First-principles data

Calculations on orthorhombic Ca1 Sc2 Si2 (space group Cmmm, no. 65) with r²SCAN yield a net magnetic moment of 0.00 μB/atom.
Calculations on monoclinic O8 Ru3 (space group P2_1/c, no. 14) with r²SCAN yield a formation energy of -0.93 eV/atom.
Calculations on triclinic Mg2 Mo1 Se3 (space group P1, no. 1) with r2SCAN+rVV10 yield a density of 5.20 g/cm³ and an energy above competing phases of 26 meV/atom.
Calculations on monoclinic Cr1 O4 Ti1 (space group Cc, no. 9) with r2SCAN+U yield a volume of 10.0 Å³/atom.
With r²SCAN, we obtain for orthorhombic O4 Pd1 Sc2 (space group Immm, no. 71) a volume of 12.5 Å³/atom.
With r²SCAN, we obtain for tetragonal Ca1 N2 Ni1 (space group P4/mmm, no. 123) a volume of 14.2 Å³/atom.
With r²SCAN, we obtain for LiFeGa2 (space group Fm-3m) a formation energy of -0.14 eV/atom.
With r2SCAN+U+rVV10, we obtain for CrVF8 (space group P-1) a volume of 12.7 Å³/atom.
With r2SCAN+rVV10, we obtain for the (11-20) surface of rhombohedral In1 Sb1 Sn3 (space group R3m, no. 160) a surface energy of 0.72 J/m2.
Calculations on monoclinic Ni2 P1 Sb1 (space group P2_1/c, no. 14) with r2SCAN+rVV10 yield a formation energy of -0.35 eV/atom.
Calculations on SrRu2O4 (space group P42/mmc) with r²SCAN yield a net magnetic moment of 0.00 μB/atom.
Calculations on tetragonal Mn2 O7 Os2 (space group I4_122, no. 98) with HSE06 yield a calculated least direct gap of 1.45 eV.